formula  case  method  remark  energy of the interstitial C above the most stable state of C there [eV]
C diffusion along the coincidence interface of Rh(111) with Ti(0001)  domain matching at 16:13 surface unit cells, 13.9° twist, Ti carrying strains of 1.6% and 1.6%  PBEsol  the same calculation in r2SCAN missed its lab check; an idealized interface; the defect probably lies lower away from the interface  0.00
C migration along the Ti-terminated Ir(111)/TiN(111) coincidence interface  16:13 coincidence cell, rotation angle 13.9°, TiN strained by 0.8% and 0.8%  r2SCAN  this method missed its lab check; an idealized interface  0.00
C diffusion along the coincidence interface of Cu(111) with Ru(0001)  domain matching at 13:12 surface unit cells, 16.1° twist, Ru carrying strains of -2.7% and -2.7%  r2SCAN  this method missed its lab check; an idealized interface  0.00